Computed values

HSE06 ΔSCF on r²SCAN+rVV10 geometries run on F-terminated monoclinic HfO2(001) (7.6 bridging F/nm²), Cl atom (bonded to B, and to Hf of the surface) of intact adsorbed BCl3, at a coverage of 0.95/nm² (remark: not checked against measurements; one of several forms of this termination; the surface is metastable, as it has a lower form; partly dissociated, with a bond stretched by over 18%) finished: ΔBE(Cl 2p3/2) vs. Cl bonded to B in BCl3(g) = -2.46 eV